Calculated properties

When an O atom (bonded to 1 In, 2 Ga and 1 Zn at 1.97 to 2.20 Å) in amorphous InGaZnO4 (defect-free, quenched sample 3) is calculated with r²SCAN with semicore states (remark: such values missed their lab check; a learned potential made the glass), the quadrupole coupling C_Q of ¹⁷O is 1.93 MHz.
When an O atom (bonded to 1 In, 1 Ga and 1 Zn; 2.76 Å from the defect) at an O vacancy (charge 0; the missing O was bonded to 1 In and 2 Ga; nearest metals In at 1.5 Å, Ga at 1.7 Å, Ga at 2.8 Å, Zn at 3.2 Å and Zn at 3.3 Å) in amorphous multicomponent oxide with In, Ga and Zn cations in a mole ratio of 2:1:1 is calculated with LAK on r²SCAN geometries (remark: such values missed their lab check; a learned potential made the glass), the quadrupole coupling C_Q of ¹⁷O is 4.96 MHz.
We ran DFT-r2SCAN on an O atom (bonded to 1 In, 1 Ga and 2 Zn; 2.76 Å from the defect) at an O vacancy holding one H (charge +1; as H on metal; the missing O was bonded to 2 In and 2 Zn; nearest metals Zn at 1.8 Å, In at 2.1 Å, In at 2.5 Å, Zn at 2.6 Å and In at 3.1 Å) in amorphous multicomponent oxide with In, Ga and Zn cations in a mole ratio of 3:1:2 (remark: such values missed their lab check; a learned potential made the glass) and found that its quadrupole coupling C_Q of ¹⁷O is -2.76 MHz and its field-gradient asymmetry η is 0.81.
We ran LAK on r²SCAN geometries on an O atom (of a hydroxyl; neighbours Zn at 2.04 Å (which has 5 O), In at 2.13 Å (6 O), In at 2.47 Å (4 O); H at 0.985 Å; 0.98 Å from the defect) at interstitial H (charge -1; as a hydroxyl; nearest metals Zn at 2.4 Å, In at 2.5 Å, In at 2.6 Å, In at 2.9 Å and In at 3.1 Å) in amorphous multicomponent oxide with In, Ga and Zn cations in a mole ratio of 5:1:3 (remark: such values missed their lab check; a learned potential made the glass; it may ionize in a larger cell; metals trap two of the electrons, and in HSE06 such forms are almost never as stable as charge +1; includes a lasting rearrangement of the glass) and found that its quadrupole coupling C_Q of ¹⁷O is -5.05 MHz and its field-gradient asymmetry η is 0.36.
When an O atom (bonded to 2 In and 1 Zn; 3.66 Å from the defect) at an O vacancy (charge +2; the missing O was bonded to 3 In and 1 Ga; nearest metals In at 2.0 Å, In at 2.4 Å, In at 2.7 Å, Ga at 2.9 Å and In at 3.2 Å) in amorphous In-Ga-Zn oxide (In:Ga:Zn = 4:2:3) is calculated with HSE06 on r²SCAN geometries (remark: such values missed their lab check; a learned potential made the glass), the quadrupole coupling C_Q of ¹⁷O is 4.72 MHz.
We ran HSE06 on r²SCAN geometries on an O atom (bonded to 3 In and 1 Ga; 2.50 Å from the defect) at an O vacancy (charge +2; the missing O was bonded to 4 In; nearest metals In at 2.2 Å, In at 2.2 Å, In at 2.7 Å, In at 3.4 Å and In at 3.7 Å) in amorphous multicomponent oxide with In, Ga and Zn cations in a mole ratio of 4:1:1 (remark: such values missed their lab check; a learned potential made the glass; includes a lasting rearrangement of the glass) and found that its quadrupole coupling C_Q of ¹⁷O is -2.19 MHz.
When an O atom (bonded to 2 In and 1 Zn; 2.85 Å from the defect) at interstitial H (charge -1; as H on metal; nearest metals In at 1.9 Å, In at 1.9 Å, In at 2.4 Å, Zn at 2.7 Å and In at 3.0 Å) in amorphous multicomponent oxide with In, Ga and Zn cations in a mole ratio of 10:1:1 is calculated with DFT-r2SCAN (remark: such values missed their lab check; a learned potential made the glass; usually not the lowest form at this charge), the quadrupole coupling C_Q of ¹⁷O is 4.08 MHz and the field-gradient asymmetry η is 0.53.
When an O atom (bonded to 2 In and 1 Zn at 1.97 to 2.13 Å) in amorphous multicomponent oxide with In, Ga and Zn cations in a mole ratio of 2:1:2 (no defects, quench #3) is calculated with LAK on r²SCAN geometries (remark: such values missed their lab check; a learned potential made the glass), the quadrupole coupling C_Q of ¹⁷O is 3.85 MHz.
When an O atom (bonded to 2 Ga and 1 Zn at 1.84 to 2.09 Å) in non-crystalline Ga-Zn oxide of metal composition Ga:Zn = 5:1 (no defects, quench #1) is calculated with DFT-r2SCAN (remark: such values missed their lab check; a learned potential made the glass), the quadrupole coupling C_Q of ¹⁷O is 5.61 MHz and the field-gradient asymmetry η is 0.51.
When an O atom (bonded to 4 Zn; 2.30 Å from the defect) at an O vacancy (charge +2; the missing O was bonded to 4 Zn; nearest metals Zn at 2.1 Å, Zn at 2.4 Å, Zn at 2.5 Å, Zn at 2.9 Å and Ga at 3.0 Å) in amorphous Ga-Zn oxide (Ga:Zn = 1:2) is calculated with LAK on r²SCAN geometries (remark: such values missed their lab check; a learned potential made the glass; includes a lasting rearrangement of the glass), the quadrupole coupling C_Q of ¹⁷O is -2.15 MHz.
We ran DFT-r2SCAN on an O atom (bonded to 3 Ga; 2.57 Å from the defect) at an O vacancy (charge 0; the missing O was bonded to 3 Ga; nearest metals Ga at 1.2 Å, Ga at 1.9 Å, Ga at 2.5 Å, Ga at 3.3 Å and Ga at 3.4 Å) in amorphous Ga2O3 (remark: such values missed their lab check; a learned potential made the glass; includes a lasting rearrangement of the glass) and found that its quadrupole coupling C_Q of ¹⁷O is -5.99 MHz and its field-gradient asymmetry η is 0.88.
We ran LAK on r²SCAN geometries on an O atom (bonded to 2 In and 1 Ga; 3.28 Å from the defect) at interstitial H (charge +1; as a hydroxyl; nearest metals Ga at 2.4 Å, In at 2.5 Å, Zn at 2.8 Å, Ga at 2.9 Å and In at 3.4 Å) in amorphous multicomponent oxide with In, Ga and Zn cations in a mole ratio of 2:2:1 (remark: such values missed their lab check; a learned potential made the glass; the sign means little, as η is near 1) and found that its quadrupole coupling C_Q of ¹⁷O is -4.14 MHz.